Computed values

IrGe2 (space group No. 225) | PET-OMat-S (machine-learned potential) | energy of formation -0.26 eV per atom
ordered Ta0.5Nb0.5As1.25P0.75 (space group No. 1) | HSE06 | energy of formation -0.70 eV per atom
VB (space group No. 141) | OFR2 (remark: doubtful: it includes the strain energy of another functional's geometry) | energy of formation -0.87 eV per atom [experiment: VB (Cmcm): formation enthalpy = -33.1 kcal/mol (298 K)]
TaZrN (space group P4/nmm) | PBEsol | energy of formation -0.88 eV per atom
IrCdRbBr5Cl (space group No. 1) | MACE-MPA-0+D3(BJ) (machine-learned potential) | energy of formation -1.07 eV per atom
Ti2GaSn (space group I-4m2) | PBEsol | energy of formation -0.43 eV per atom
RbOsF6 (space group R-3m) | HSE06 | energy of formation -2.31 eV per atom
VCs3O4 (space group No. 44) | HSE06 | energy of formation -2.17 eV per atom